monoclinic ZrO2 (space group P2_1/c), Ta_Zr–Si_Zr center, charge state +1 by DFT (r2SCAN) (remark: such values missed their lab check) -> initial-state O 1s ΔBE referenced to the defect-free host (1 atom, distance to defect center 1.6 Å, algebraic minimum over 2 nonequivalent sites at that distance) -0.22 eV, initial-state O 1s core-level shift (CLS, binding-energy scale) from pristine bulk for one atom in the shell 1.6 Å from the defect center, higher in value of the shell's 2 site classes -0.08 eV, initial-state O 1s core-level shift ΔEB with respect to the perfect crystal for the atom at 2.0 Å from the defect centre 0.58 eV, initial-state O 1s ΔBE referenced to the defect-free host (1 atom, distance to defect center 2.4 Å, algebraic minimum over 2 nonequivalent sites at that distance) 0.32 eV, initial-state O 1s core-level shift (CLS, binding-energy scale) from pristine bulk for one atom in the shell 2.4 Å from the defect center, higher in value of the shell's 2 site classes 0.69 eV, initial-state O 1s core-level shift ΔEB with respect to the perfect crystal for the atom at 2.7 Å from the defect centre 0.24 eV
As vacancy in the interfacial region between HfO2 and the In-terminated InAs(001) substrate, InAs side of interface 1 (upper cation-terminated (001) face, against HfO2), 1.9 Å deep, coordinated by 4 In by HISS (remark: one site in one model; a metastable level in HSE06; the same calculation in HSE06 missed its lab check) -> Fermi level position above the InAs VBM where the stable charge state changes between +3 and +2 0.47 eV
Ga2In≡As• dangling-bond center near the Al2O3/In0.5Ga0.5As(110) interface, 1.1 Å into the In0.5Ga0.5As from interface 2, the lower (110) face of In0.5Ga0.5As against Al2O3, total charge 0, reaction: As-H → bare As + H in a nearby bond by DFT (r2SCAN) (remark: one path at one site in one model; the products have a lower arrangement; only H's modes are counted; not checked against measurements) -> zero-point energy correction to the forward activation energy, with hydrogen -0.110 eV, ΔZPE of the forward barrier for D -0.078 eV, ΔZPE of the reverse barrier with hydrogen -0.087 eV, ZPE correction to the reverse activation energy (D) -0.061 eV, ΔE_ZPE (reaction, H) -0.023 eV, ΔE_ZPE (reaction, D) -0.016 eV
α-Al2O3 (space group R-3c), point defect Ir_Al, charge +1, spin 1/2, about C3 symmetry, nucleus: Al with 6 O at 1.83 to 2.01 Å, 2.85 Å from the atom with the most spin, mean of 3 alike by PBEsol on HSE06 geometries -> ²⁷Al CQ -2.57 MHz, local spin population from Voronoi analysis 0.002 electrons
formation of MoO(CH2CHCHCH2)2 and N2 from Mo(CH2CHCHCH2)2 and N2O by gas-phase O-atom transfer by ωB97X-D3(BJ) -> activation entropy at 298 K and 1 bar relative to the separated reactants on the singlet surface -183.7 J/(mol K), zero-point vibrational energy contribution to the enthalpy of activation from separated reactants along the singlet path 9.1 kJ/mol
bare Mo(110), band of the Mo-F stretch of F bonded to Mo and W (one mode per cell) at the reacting site before the step WF4* → WF3* + F* (earlier: WF6 dissociates at its bond to F, then the fragment gives F to the face), 1.1 nm² cell by rev-vdW-DF2 -> average interatomic distance in the bonds that stretch 2.165 Å
hydrogen-terminated silicon (111) with one Si-H bond per top-layer atom, etch step (*Si)GeH2(OH) + H(g) → *Si• + GeH3(OH)(g) (H• breaking the last Ge-Si back bond, from the Ge side), cell area 1.15 nm² by HSE06-D3(BJ)//r2SCAN+rVV10 (remark: its k-points omit Γ, so the gap may be too wide) -> calculated electronic band gap of the thin slab prior to the step, with surface states included 1.85 eV, slab HOMO energy vs. vacuum before the reaction step -5.58 eV, lowest unoccupied orbital energy of the initial slab on the absolute vacuum scale -3.73 eV, calculated band gap of the thin slab at the transition state, including surface states 1.42 eV, calculated electronic band gap of the thin slab model at the end of the step, including surface states, with any evolved gas removed 1.50 eV, highest occupied orbital energy ε_HOMO of the slab relative to E_vac (post-step, any volatile product removed) -5.30 eV
wurtzite AlN (space group P63mc), Sc on Al's site next to a vacancy of N, charge -2, spin 1/2, about C1 symmetry by r2SCAN on HSE06 geometries -> total aluminum spin population 0.43 electrons, total nitrogen spin population 0.21 electrons, total scandium spin population 0.36 electrons
N2 adsorbed on fluorinated bixbyite In2O3(111), with 3.4 bridging F per nm², coverage 0.56 per nm², intact by rev-vdW-DF2//r2SCAN+rVV10 (remark: not checked against measurements) -> adsorption energy (negative if bound) -0.19 eV
a-InGaZnO (In:Ga:Zn = 1:2:1), Zn atom (bonded to 3 O and 1 H; to 4 O without the defect; 1.73 Å from the defect) at an O vacancy holding one H (charge -1; as H on metal; the missing O was bonded to 1 In and 2 Zn; nearest metals Zn at 1.7 Å, Zn at 1.9 Å, In at 2.3 Å, Ga at 3.3 Å and Ga at 3.7 Å) by HSE06 on r2SCAN geometries (remark: such values missed their lab check; a learned potential made the glass; metals trap two of the electrons, and in HSE06 such forms are almost never as stable as charge +1) -> ⁶⁷Zn quadrupolar coupling constant C_Q 17.7 MHz
a-InGaZnO (In:Ga:Zn = 5:1:3), O atom (bonded to 4 In at 2.09 to 2.29 Å) (the higher in coupling of 2 such), quenched, defect-free, sample ID 6 by DFT (r2SCAN) (remark: such values missed their lab check; a learned potential made the glass) -> ¹⁷O quadrupolar coupling constant C_Q 2.35 MHz, asymmetry parameter of the nuclear quadrupole interaction 0.42
α-cristobalite SiO2(101) with 4.9 single silanols per nm², adsorbed product of the step O-Hf(NEtMe)3* + AcOH → O-Hf(NEtMe)2(OAc)* + HNEtMe (earlier: Hf(NEtMe)4 binds at O-H and loses NEtMe as HNEtMe), coverage 0.61 per nm² by r2SCAN on r2SCAN+rVV10 geometries (remark: the product may have lower forms) -> adsorption-induced vacuum level shift ΔE_vac (relative to the surface without adsorbate) -0.29 eV